DFT results

[r2SCAN meta-GGA] ZrCoNiSn (F-43m): real part of the dielectric function at 633 nm = 6.7, imaginary part of the relative permittivity at 633 nm = 15
[r2SCAN meta-GGA] Zr2IrIn (P4/mmm): real part of the dielectric function at 633 nm = 3.3, imaginary part of the relative permittivity at 633 nm = 21
[r2SCAN meta-GGA] Li2PtSb (F-43m): real part of the dielectric function at 633 nm = -2.2, imaginary part of the relative permittivity at 633 nm = 1.6
[r2SCAN meta-GGA] Sr3Ga9Al2 (Immm): real part of the dielectric function at 633 nm = -3.2, imaginary part of the relative permittivity at 633 nm = 32
[r2SCAN meta-GGA] Sr2Pd4CuSi3 (P-4m2): real part of the dielectric function at 633 nm = -8.6, imaginary part of the relative permittivity at 633 nm = 10
[r2SCAN meta-GGA] Y2NiZnSi2 (Pmm2): real part of the dielectric function at 633 nm = -6.3, imaginary part of the relative permittivity at 633 nm = 9.9
[r2SCAN meta-GGA] MgPdPt (Pm): real part of the dielectric function at 633 nm = -11, imaginary part of the relative permittivity at 633 nm = 16
[r2SCAN meta-GGA] ScIr4Al3 (P4/mmm): real part of the dielectric function at 633 nm = 8.0, imaginary part of the relative permittivity at 633 nm = 14
[r2SCAN meta-GGA] CaNi4Si2 (P42/mnm): real part of the dielectric function at 633 nm = -6.9, imaginary part of the relative permittivity at 633 nm = 18
[r2SCAN meta-GGA] AuAs2 (Pa-3): real part of the dielectric function at 633 nm = 5.1, imaginary part of the relative permittivity at 633 nm = 27
[r2SCAN meta-GGA] YbGa2Ge3 (Cmc21): real part of the dielectric function at 633 nm = 20, imaginary part of the relative permittivity at 633 nm = 15
[r2SCAN meta-GGA] Ta2Mo3 (P4/mmm): real part of the dielectric function at 633 nm = -2.9, imaginary part of the relative permittivity at 633 nm = 20
[r2SCAN+rVV10] La4As3Se (Pmmm): real part of the dielectric function at 633 nm = 9.6, imaginary part of the relative permittivity at 633 nm = 6.0
[r2SCAN meta-GGA] CaZrIr (P4/nmm): real part of the dielectric function at 633 nm = -1.1, imaginary part of the relative permittivity at 633 nm = 11
[r2SCAN meta-GGA] Sc4GeC2Sb (P-6m2): real part of the dielectric function at 633 nm = -2.0, imaginary part of the relative permittivity at 633 nm = 17
[r2SCAN meta-GGA] TaRh2Zn (Fm-3m): real part of the dielectric function at 633 nm = 9.4, imaginary part of the relative permittivity at 633 nm = 17
[r2SCAN meta-GGA] IrAg2Zn5 (I4/mmm): real part of the dielectric function at 633 nm = -9.0, imaginary part of the relative permittivity at 633 nm = 16
[r2SCAN meta-GGA] Sc4RhGa3 (Pmm2): real part of the dielectric function at 633 nm = -3.0, imaginary part of the relative permittivity at 633 nm = 15
[r2SCAN meta-GGA] Pt2Cu5Zn (Pbam): real part of the dielectric function at 633 nm = -12, imaginary part of the relative permittivity at 633 nm = 18
[r2SCAN meta-GGA] YMgPdIn (F-43m): real part of the dielectric function at 633 nm = -3.8, imaginary part of the relative permittivity at 633 nm = 6.2
[r2SCAN meta-GGA] La4W3N10 (I4/mmm): real part of the dielectric function at 633 nm = 11, imaginary part of the relative permittivity at 633 nm = 7.8
[r2SCAN meta-GGA] CaIrZnIn (Cmc21): real part of the dielectric function at 633 nm = -9.5, imaginary part of the relative permittivity at 633 nm = 17
[r2SCAN meta-GGA] FeCo5 (Cmmm): real part of the dielectric function at 633 nm = -0.68, imaginary part of the relative permittivity at 633 nm = 13
[r2SCAN+rVV10] Sr2YZrAs4 (P2/m): real part of the dielectric function at 633 nm = 4.3, imaginary part of the relative permittivity at 633 nm = 9.3
[r2SCAN meta-GGA] Ni4GeSi3 (P21/m): real part of the dielectric function at 633 nm = 7.3, imaginary part of the relative permittivity at 633 nm = 22
[r2SCAN meta-GGA] Ba2Au3InAl4 (P-4m2): real part of the dielectric function at 633 nm = -7.0, imaginary part of the relative permittivity at 633 nm = 16
[r2SCAN meta-GGA] Sc3Hf2ZrN6 (C2/m): real part of the dielectric function at 633 nm = -5.2, imaginary part of the relative permittivity at 633 nm = 0.96
[r2SCAN meta-GGA] LaMgGe (P4/nmm): real part of the dielectric function at 633 nm = 17, imaginary part of the relative permittivity at 633 nm = 23
[r2SCAN meta-GGA] Ti4GeSiC2 (P-6m2): real part of the dielectric function at 633 nm = 5.2, imaginary part of the relative permittivity at 633 nm = 18
[r2SCAN meta-GGA] Y7In (Fm-3m): real part of the dielectric function at 633 nm = -8.3, imaginary part of the relative permittivity at 633 nm = 11
[r2SCAN meta-GGA] Sc5HfRu6 (Immm): real part of the dielectric function at 633 nm = 6.9, imaginary part of the relative permittivity at 633 nm = 9.1
[r2SCAN meta-GGA] Y4Pd3Al16 (P4/mmm): real part of the dielectric function at 633 nm = 4.0, imaginary part of the relative permittivity at 633 nm = 27